Simulation summary

## gaseous Rh(CO)4, name: tetracarbonylrhodium
G0W0@ωB97X-D3(BJ)//ωB97X-D3(BJ) results
remark: not checked against measurements
binding energy of occupied level 1 (counted from the highest, with levels of like energy grouped): 7.3 eV
binding energy of occupied level 2 (counted from the highest, with levels of like energy grouped): 9.2 eV
binding energy of occupied level 3 (counted from the highest, with levels of like energy grouped): 9.5 eV
binding energy of occupied level 4 (counted from the highest, with levels of like energy grouped): 10.9 eV
binding energy of occupied level 5 (counted from the highest, with levels of like energy grouped): 15.0 eV
binding energy of occupied level 6 (counted from the highest, with levels of like energy grouped): 15.1 eV

## gaseous LuCl3, name: lutetium trichloride
G0W0@ωB97X-D3(BJ)//ωB97X-D3(BJ) results
remark: not checked against measurements
binding energy of occupied level 1 (counted from the highest, with levels of like energy grouped): 11.7 eV
binding energy of occupied level 2 (counted from the highest, with levels of like energy grouped): 12.2 eV
binding energy of occupied level 3 (counted from the highest, with levels of like energy grouped): 12.8 eV
binding energy of occupied level 4 (counted from the highest, with levels of like energy grouped): 13.4 eV
binding energy of occupied level 5 (counted from the highest, with levels of like energy grouped): 17.7 eV
binding energy of occupied level 6 (counted from the highest, with levels of like energy grouped): 24.3 eV

## gaseous SnCl2(NMe2)2, name: dichlorobis(dimethylamido)tin
G0W0@ωB97X-D3(BJ)//ωB97X-D3(BJ) results
binding energy of occupied level 1 (counted from the highest, with levels of like energy grouped): 8.9 eV

## gaseous Ru(NH2)3, name: triamidoruthenium
G0W0@ωB97X-D3(BJ)//ωB97X-D3(BJ) results
remark: not checked against measurements
binding energy of occupied level 1 (counted from the highest, with levels of like energy grouped): 8.0 eV
binding energy of occupied level 2 (counted from the highest, with levels of like energy grouped): 8.2 eV
binding energy of occupied level 3 (counted from the highest, with levels of like energy grouped): 8.4 eV
binding energy of occupied level 4 (counted from the highest, with levels of like energy grouped): 8.6 eV
binding energy of occupied level 5 (counted from the highest, with levels of like energy grouped): 9.9 eV
binding energy of occupied level 6 (counted from the highest, with levels of like energy grouped): 13.5 eV